Computed values

copper mercury tin sulfide (Cu2HgSnS4) (Pmn2_1), (010) surface, 13.4 Å thick by GGA-PBEsol → work function 5.2 eV
titanium silicide (Ti2Si) (P-62m), (10-10) surface, 17.7 Å thick by GAM → work function 3.8 eV
Pt2NiGe4 (R-3m), (11-20) surface, 7.8 Å film by GGA-PBEsol → work function 4.7 eV
YMnGe (P4/nmm), (101) surface, 10.3 Å film by GGA-PBEsol → work function 4.2 eV
Ir-Al compound IrAl2 (P-62m), (10-10) surface, 18.4 Å thick by TM → work function 4.7 eV
Mo-Pt-Cu compound MoPt3Cu2 (P4/mmm), (101) surface, 10.7 Å thick by r2SCAN+SOC → work function 5.1 eV
lanthanum iron silicide (LaFeSi2) (Cmcm), (001) surface, 4.0 Å thick by PBEsol+SOC → work function 3.7 eV
Ru2RhCoAl4 (R3m), (11-20) surface, 8.3 Å film by HSE → work function 4.7 eV